r2SCAN+rVV10 gives initially bare anatase TiO2(101), after adsorbing 1.7 HBr per nm² (1.16 nm² cell) a vacuum level shift relative to the unmodified surface, referenced to the electrostatic potential deep in the slab of 0.58 eV. r²SCAN gives an In atom (neighbours O at 2.09, 2.12, 2.12, 2.22, 2.22 and 2.34 Å; nearest metal Ga at 3.13 Å; 4.75 Å from the defect) at an O vacancy (charge +1; the missing O was bonded to 1 In, 1 Ga and 1 Zn; nearest metals Zn at 1.7 Å, Ga at 2.1 Å, In at 2.5 Å, Ga at 3.2 Å and Ga at 3.5 Å) in melt-quenched amorphous InGaZnO₄ (quench rate 270 K/ps) (remark: a learned potential made the glass; this form is never the stable one in HSE06) a l = 0 component of the spin population in the atom's PAW augmentation sphere of 0.002 electrons, a np↑ − np↓ within the atomic PAW sphere of 0.002 electrons and a nd↑ − nd↓ in the atom's PAW sphere of 0.001 electrons. rev-vdW-DF2//r2SCAN+rVV10 predicts that the reaction In* + F* + Si(CH3)3(OCH3)(g) → In(OCH3)* + SiF(CH3)3(g) at a top In atom (originally bonded to 6 F) on InF₃ surface with (011̄2) orientation (periodic surface cell, 1.17 nm² in area) (remark: not checked against measurements) has a ΔE_uptake of the ligand of -0.43 eV. r2SCAN+rVV10 gives a C atom (in C7H12NZr; bonded to H, 2 C and Zr; one of 5 alike) of the adsorbed product of the step O-Zr(C5H5)(NMe2)2* → O-ZrH(C5H5)(NMe2)* + MeN=CH2 (earlier: ZrCp(NMe2)3 binds at O-H and loses NMe2 as HNMe2) on α-cristobalite SiO₂(101) slab with single (Q3) silanols at a coverage of 4.9 nm⁻² (0.61 nm⁻² coverage) (remark: the product may have lower forms) a C–H bond length of 1.08 Å, a shortest C–C bond of 1.41 Å, a longest C–C bond length of 1.42 Å, a C–Zr bond length of 2.52 Å and a Δz above the uppermost heavy atom of the adsorbate-free surface of 1.8 Å. HSE06 + Boltzmann transport with a constant mean free path gives tetragonal LuCu₂Si₂ (lutetium copper silicide) [I4/mmm] (cell and coordinates from the r²SCAN meta-GGA) (remark: the same calculation in r2SCAN missed its lab check) a 295 K Hall concentration (unsigned, from the mean Hall coefficient) of 3.34 ×10²² cm⁻³ and a Hall mobility per nm of mean free path at 295 K of 1.02 cm² V⁻¹ s⁻¹. r²SCAN predicts that an In atom (bonded to 6 O; 2.80 Å from the defect) at an O vacancy holding one H (charge -1; as H on metal; the missing O was bonded to 4 In; nearest metals In at 1.7 Å, In at 1.9 Å, In at 2.2 Å, In at 3.1 Å and In at 3.7 Å) in amorphous In-Ga-Zn oxide (In:Ga:Zn = 10:1:1) (remark: such values missed their lab check, which had only other elements; a learned potential made the glass; it may ionize in a larger cell; metals trap two of the electrons, and in HSE06 such forms are almost never as stable as charge +1) has a C_Q (e²qQ/h) of ¹¹⁵In of 325 MHz and a quadrupolar asymmetry parameter ηQ of 0.50. scalar-relativistic r2SCAN gives an isolated system of one neutral calcium atom and one neutral thallium atom (lowest state identified, negative values mean the thallium end is negative) a permanent dipole moment (PDM) at R = 0.3 Å of 2.83 D, a permanent dipole moment (PDM) at R = 0.35 Å of 3.04 D, a permanent dipole moment (PDM) at R = 0.4 Å of 0.82 D, a permanent dipole moment (PDM) at R = 0.45 Å of -1.75 D, a permanent dipole moment (PDM) at R = 0.5 Å of -2.24 D and a permanent dipole moment (PDM) at R = 0.6 Å of -4.01 D. transition-state theory on rev-vdW-DF2//r2SCAN+rVV10 predicts that bis(ethylbenzene)molybdenum adsorbed on a full inhibitor layer of acetylacetone (enol) (bound by Hacac + OH* → C5H7O2* + H2O; 3.6 per nm²) on amorphous Al2O3 with 7.2 OH per nm² (1.11 nm² cell, gas at 10 Pa) (remark: not checked against measurements; crowded by its periodic images; one patch of a glass that a learned potential made; the slab has a lower form; with estimated vibrations) has a lg θeq for molecular adsorption at 250 °C, with no reactions considered of -8.0. optB88-vdW//rev-vdW-DF2 gives bond cleavage in CHCHC* yielding CHCC* + H* on ε-TaN(101̄1) terminated by N atoms (remark: the same calculation in rev-vdW-DF2 missed its lab check; a much lower path may exist) an intrinsic activation energy of the surface step, from the adsorbed reactant of 1.59 eV. rev-vdW-DF2 predicts that Al_Ti in C49-TiSi₂(021) (Si termination, site depth 1.0 Å) (axes a < c < b, Al relaxes off the site) (remark: this method missed its lab check on pure metals; the real surface would probably be partly covered by its own adatoms) has a substitution energy of Al for Ti relative to bulk Al and bulk Ti of 2.06 eV. r²SCAN gives Si-site-doped SiGe (F-43m) with 7.3×10²⁰ Bi atoms per cm³ (3.12% of that sublattice) (ordered alloy, periodic dopants in charge state q = 0, undoped lattice parameters from r2SCAN, w/o SOC) (remark: not checked against measurements) a doping-induced valence band edge shift (aligned at the host cores) of -0.026 eV, a spectral weight PKm(k) of the valence band edge state of 98 %, a Bi character at the top of the valence band of 2.9 %, a shift of the conduction band minimum on doping, referenced to the host atomic cores of -0.077 eV, a spectral weight retained by the conduction band edge of 87 % and a bismuth character of the conduction band edge of 5.2 %. B2GP-PLYP-D3(BJ)//ωB97X-D3(BJ) gives the gas-phase dissociative electron attachment e⁻ + SiF3(OH) → SiF3⁻ + OH (remark: not checked against measurements) an Eth (thermochemical, 0 K) of 3.58 eV. LAK on r2SCAN geometries gives an O atom (bonded to 1 In and 2 Ga; 3.64 Å from the defect) at interstitial H (charge -1; as a hydroxyl; nearest metals Ga at 2.3 Å, Zn at 2.3 Å, In at 2.6 Å, Ga at 2.8 Å and Ga at 3.0 Å) in amorphous multicomponent oxide with In, Ga and Zn cations in a mole ratio of 1:2:1 (remark: such values missed their lab check; a learned potential made the glass; it may ionize in a larger cell; metals trap two of the electrons, and in HSE06 such forms are almost never as stable as charge +1) a ¹⁷O NMR quadrupolar coupling parameter C_Q of 3.53 MHz. ωB97M-V//ωB97X-D3(BJ) gives gaseous RhCl(PF3)⁻ (anion of: chloro(trifluorophosphine)rhodium) a multiplicity of the electronic ground state of 2. ωB97M(2)//PBE0-D3(BJ) predicts that the gas-phase reaction Pt(iPr-amd)2 → Pt(iPr-amd) + iPr-amd (iPr-amd: N,N'-diisopropylacetamidinato) (remark: not checked against measurements) has a BDE_298 of 467.7 kJ mol⁻¹. transition-state theory on PBEsol with r2SCAN+rVV10's prefactor predicts that a single Mn atom adsorbed at a close-packed step of Cu(100) (remark: the same calculation in r2SCAN+rVV10 missed its lab check on barriers; the prefactor is assumed, and may be tenfold off) has a per-path rate constant for interlayer exchange down the step at 25 °C of 3800 s⁻¹, a per-path rate constant for interlayer exchange down the step at 100 °C of 240000 s⁻¹, a per-path rate constant for interlayer exchange down the step at 250 °C of 2.7e+07 s⁻¹ and a per-path rate constant for interlayer exchange down the step at 400 °C of 3.7e+08 s⁻¹. CCSD(T)//ωB97X-D3(BJ) gives dissociative electron ionisation of an isolated SnF₂Cl₂ molecule into SnFCl₂⁺, atomic fluorine and 2 outgoing electrons (remark: not checked against measurements) an Eth (thermochemical, 0 K) of 13.73 eV. a collision-limit estimate on ωB97M-V//PBE0-D3(BJ) gives the gas-phase reaction TiCl3(NEt2) → TiCl3 + NEt2 (remark: not checked against measurements; unsure, as CCSD(T) disagrees) an upper-limit estimate of log10(k∞ / s⁻¹) at T = 200 °C of -11.5, an upper-limit estimate of log10(k∞ / s⁻¹) at T = 300 °C of -6.2 and an upper-limit estimate of log10(k∞ / s⁻¹) at T = 400 °C of -2.4. ωB97X-D3(BJ) gives gaseous WCl5(OMe2) (name: pentachloro(dimethyl ether)tungsten) a largest ∠Cl–W–O of 179 °. LC-ωPBE-D3(BJ)/SMD//B3LYP-D4 gives HCl attack on an In(OH)₂(H₂O)-PH₂ cluster representing InP with In–P bond rupture in aqueous medium (via initial addition of the incoming ligand to the metal, 1 M etchant as a preformed complex, 3 added explicit waters) (remark: this method missed its lab check; includes the metal's uptake of water; the metal may hold too few waters) a G_rel of the product complex (25 °C, reference: infinitely separated reactants) of -46.1 kJ mol⁻¹. transition-state theory on rev-vdW-DF2//r2SCAN+rVV10 predicts that the reaction SiH3Cl(g) → SiH3* + Cl* (dissociative adsorption) at the two atoms of one dimer (bare Si and bare Si) on otherwise H-covered Si(001)-2×1 (2.36 nm² cell) (remark: r2SCAN+rVV10 missed its lab check on barriers) has a lg(k/s⁻¹), adsorbed state → TS, at 800 °C of 11.5 and a lg(k/s⁻¹), adsorbed state → TS, at 1000 °C of 11.7. r²SCAN predicts that Mg at the coincidence interface of Cu(111) with Ta-terminated WC-type TaN(0001) (substituting on the most compressed Cu site, one solute atom per 0.66 nm², matched at 4:3 surface cells, rotated by 30°, TaN strained by -0.6% and -0.6%) (remark: not checked against measurements; an idealized interface, with no sites tried inside the TaN) has an E_seg vs. substitutional solute in bulk Cu (E_seg < 0: segregation favored) of -0.03 eV. a collision-limit estimate on ωB97M-V//PBE0-D3(BJ) with Lindemann falloff gives the gas-phase reaction Al(N(CH3)2)2Br → Al(N(CH3)2)2 + Br (remark: not checked against measurements) a log10(k_max / s⁻¹) at 300 °C in 100 Pa N₂, with k_max an upper bound on the rate constant of -23.5. B2GP-PLYP-D3(BJ)//ωB97X-D3(BJ) gives gaseous ZnEt(OSiMe3) (name: ethyl(trimethylsiloxo)zinc) (remark: not checked against measurements; the ion is at best metastable) an electron affinity (adiabatic) of -0.05 eV and an E(neutral) − E(anion) at the anion's equilibrium geometry of 1.01 eV.